First-principles data

In vacancy near the Al₂O₃/As-terminated In₀.₅Ga₀.₅As(001) interface, 8.4 Å into the In0.5Ga0.5As from interface 2, the lower As-terminated (001) face of In0.5Ga0.5As against Al2O3, at a site bonded to 4 As by HISS (remark: one site in one model; a metastable level in HSE06; the defect moves or rebonds away from this site; not converged with the cell's size; a broken-symmetry spin state; the same calculation in HSE06 missed its lab check) => +1/-1 CTL relative to the In₀.₅Ga₀.₅As VBM 0.57 eV